DFT results

When AgCuIn2Te4 (space group I-42m) is calculated with N12, the volume per atom is 31.6 Å3/atom.

When Sc2TaNbO8 (space group No. 3) is calculated with r2SCAN, the photon energy at which the absorption coefficient reaches 10 μm⁻¹ is 4.288 eV, the power reflection coefficient at 589 nm is 15.81 %, the RI at 589 nm is 2.321, the 589 nm extinction coefficient is 0.000, the RI at 193 nm is 2.334 and the 193 nm extinction coefficient is 1.558.

When the BaHfAs2(11-20) surface (space group No. 166) (film 4.0 angstroms in thickness) is calculated with PET-OMat-S (machine-learned potential), the E_surf is 0.48 J/m².

We ran PBEsol on substitutional As on the Ge site in LaFe3Ge2 (space group No. 194) (1 in every 12 substituted) and found that its DOS near EF (about ±0.4 eV) is 0.822 states/eV per atom, its spin polarization near the Fermi level is -18.18 %, its total spin magnetic moment of the cell is 26.15 μ_B and its maximum local spin moment is 2.494 μ_B.

We ran LAK on a neutral vacancy on the O sublattice (next to 3 Zn) in KNaZn3O4 (space group No. 8) (27-atom cell, chemical potentials of the pure elements) (remark: doubtful: it includes the strain energy of another functional's geometry) and found that its formation energy is 4.18 eV.

When the Hf2TiN(010) surface (space group No. 71) (film 4.1 angstroms in thickness) is calculated with r2SCAN, the work function is 3.29 eV.

We ran rev-vdW-DF2 on Al4Se5S (space group Cm) (remark: doubtful: it includes the strain energy of another functional's geometry) and found that its formation energy from the elements is -0.91 eV atom⁻¹.

When Si substituting for Ge in HfTi2GeO8 (space group Pmm2) (1 in 4) is calculated with DD-r2SCANH, the theoretical largest eigenvalue gap in the neighborhood of the Fermi level is 4.000 eV and the theoretical energy gap between occupied and unoccupied states is 4.000 eV.